Task: estimate the r²SCAN+rVV10 with HSE06 band edges result for a Pt(111) (Fm-3m)/Bi2O3(010) (P2_1/c) stack (remark: this method failed a lab check: a barrier's change between two metals on one substrate).
Answer: electron barrier 1.34 eV and hole barrier 1.72 eV

Q: What does r²SCAN+rVV10 with HSE06 band edges give for a ScSb(100) (Fm-3m)/Sr3BiN(110) (Pm-3m) stack (remark: this method failed a lab check: a barrier's change between two metals on one substrate)?
A: The electron barrier is 0.929 eV.

Task: estimate the r²SCAN+rVV10 with HSE06 band edges result for a Cs(110) (Im-3m)/La2O2S(01-11) (P-3m1) stack (remark: this method failed a lab check: a barrier's change between two metals on one substrate).
Answer: electron barrier 0.389 eV and hole barrier 3.69 eV

Task: estimate the r²SCAN+rVV10 with HSE06 band edges result for the Ru(11-20)/MoSSe monolayer (Se side down) contact (remark: this method failed a lab check: a barrier's change between two contacts, against spectra).
Answer: electron barrier 1.04 eV and hole barrier 0.908 eV

Q: What does r²SCAN+rVV10 with HSE06 band edges give for P4/mbm Nb3Si2(100) on R-3c Ba3W2O9(11-23) (remark: this method failed a lab check: a barrier's change between two metals on one substrate)?
A: The electron barrier is 0.534 eV and the hole barrier is 4.39 eV.

Task: estimate the r²SCAN+rVV10 with HSE06 band edges result for a film of Cr(110) on corundum-type Ga2O3(0001).
Answer: electron barrier 1.25 eV

Task: estimate the r²SCAN+rVV10 with HSE06 band edges result for a Re(0001) (P6_3/mmc)/RbHoSe2(0001) (R-3m) stack (remark: this method failed a lab check: a barrier's change between two metals on one substrate; 4f levels left out).
Answer: electron barrier 2.51 eV and hole barrier 0.0519 eV

Q: What does r²SCAN with HSE06 band edges give for a NbC/BP(110) Schottky junction (remark: this method failed a lab check: a barrier's change between two contacts on one III–V crystal; this method failed a lab check: a barrier's change between two nitrides or other such compounds on Si or Ge)?
A: The electron barrier is 1.38 eV and the hole barrier is 0.570 eV.

Task: estimate the r²SCAN+rVV10 with HSE06 band edges result for a NiB(110) (Cmcm)/LaRhO3(001) (Pnma) stack (remark: this method failed a lab check: a barrier's change between two metals on one substrate).
Answer: electron barrier 0.649 eV and hole barrier 1.50 eV

Task: estimate the r²SCAN+rVV10 with HSE06 band edges result for a Pd(100) (Fm-3m)/TmNiSb(100) (F-43m) stack (remark: this method failed a lab check: a barrier's change between two metals on one substrate; 4f levels left out).
Answer: electron barrier 0.234 eV and hole barrier 0.149 eV

Task: estimate the r²SCAN+rVV10 with HSE06 band edges result for Im-3m W(110) on Fm-3m BaO(100) (remark: this method failed a lab check: a barrier's change between two metals on one substrate).
Answer: electron barrier 1.08 eV and hole barrier 2.15 eV

Task: estimate the r²SCAN+rVV10 with HSE06 band edges result for a NbAs(101) (I4_1md)/Gd3NbO7(111) (Cmcm) stack, coincidence cell 2 (remark: this method failed a lab check: a barrier's change between two metals on one substrate; 4f levels left out).
Answer: electron barrier 0.541 eV and hole barrier 3.72 eV

Q: What does r²SCAN+rVV10 with HSE06 band edges give for a TiRu(111) (Pm-3m)/YNbO4(010) (C2/c) stack (remark: this method failed a lab check: a barrier's change between two metals on one substrate)?
A: The electron barrier is 0.731 eV and the hole barrier is 4.45 eV.

Q: What does r²SCAN+rVV10 with HSE06 band edges give for a Co2FeSi(110) (Fm-3m)/SiGe(110) (F-43m) stack (remark: this method failed a lab check: a barrier's change between two metals on one substrate)?
A: The electron barrier is 0.165 eV and the hole barrier is 0.843 eV.

Q: What does r²SCAN+rVV10 with HSE06 band edges give for a C(0001) (P6_3/mmc)/TiO2(101) (I4_1/amd) stack (remark: this method failed a lab check: a barrier's change between two metals on one substrate)?
A: The electron barrier is 0.297 eV and the hole barrier is 3.30 eV.

Task: estimate the r²SCAN+rVV10 with HSE06 band edges result for a Sn(101) (I4_1/amd)/Y2SiO5(20-1) (C2/c) stack (remark: this method failed a lab check: a barrier's change between two metals on one substrate).
Answer: electron barrier 2.17 eV and hole barrier 4.39 eV

Task: estimate the r²SCAN+rVV10 with HSE06 band edges result for a Na(111) (Im-3m)/BaCu2O2(100) (I4_1/amd) stack (remark: this method failed a lab check: a barrier's change between two metals on one substrate).
Answer: electron barrier 0.431 eV and hole barrier 2.15 eV

Q: What does r²SCAN+rVV10 with HSE06 band edges give for Pnma PtSi(100) on P63mc AlN(10-10) (remark: this method failed a lab check: a barrier's change between two metals on one substrate)?
A: The electron barrier is 3.03 eV and the hole barrier is 2.61 eV.

Q: What does r²SCAN with HSE06 band edges give for a Pb/InAs(110) Schottky junction (remark: this method failed a lab check: a barrier's change between two contacts on one III–V crystal; this method failed a lab check: a barrier's change between two nitrides or other such compounds on Si or Ge)?
A: The electron barrier is -0.198 eV and the hole barrier is 0.447 eV.

Task: estimate the r²SCAN with HSE06 band edges result for a Rh2Si/InGaAs2(110) Schottky junction (remark: this method failed a lab check: a barrier's change between two contacts on one III–V crystal; this method failed a lab check: a barrier's change between two nitrides or other such compounds on Si or Ge).
Answer: electron barrier -0.203 eV and hole barrier 0.722 eV

Task: estimate the r²SCAN+rVV10 with HSE06 band edges result for a Mn3Ga(001) (I4/mmm)/ZnS(100) (F-43m) stack (remark: this method failed a lab check: a barrier's change between two metals on one substrate).
Answer: electron barrier 1.73 eV and hole barrier 1.68 eV

Q: What does r²SCAN+rVV10 with HSE06 band edges give for an Y2BiO2(001) (I4/mmm)/InGaP2(100) (P-4m2) [zincblende (110)] stack, coincidence cell 2 (remark: this method failed a lab check: a barrier's change between two metals on one substrate)?
A: The electron barrier is 1.38 eV and the hole barrier is 0.398 eV.

Task: estimate the r²SCAN+rVV10 with HSE06 band edges result for monolayer MoSSe (Se side down) on In(101) (remark: this method failed a lab check: a barrier's change between two contacts, against spectra).
Answer: electron barrier 0.539 eV and hole barrier 1.41 eV

Task: estimate the r²SCAN+rVV10 with HSE06 band edges result for P6/mmm TaB2(0001) on Pnma BaSi2O5(100) (remark: this method failed a lab check: a barrier's change between two metals on one substrate).
Answer: electron barrier 5.70 eV and hole barrier 0.978 eV